Simulation summary

monoclinic hafnium(IV) oxide, Zr–Sc defect pair (Zr(Hf)–Sc(Hf)) / hybrid DFT (HSE06) / association energy (Fermi level in the middle of the gap, positive if bound): 0.02 eV / association energy (Fermi level at the conduction band minimum, positive if bound): -0.09 eV / association energy (neutral pair from neutral constituents, positive if bound): 0.00 eV
diamond cubic elemental silicon (Fd-3m), S–In defect pair (S(Si)–In(Si)) / hybrid DFT (HSE06) / association energy (Fermi level at the valence band maximum, positive if bound): 1.62 eV / association energy (Fermi level in the middle of the gap, positive if bound): 1.72 eV / association energy (Fermi level at the conduction band minimum, positive if bound): 1.11 eV / association energy (neutral pair from neutral constituents, positive if bound): 2.12 eV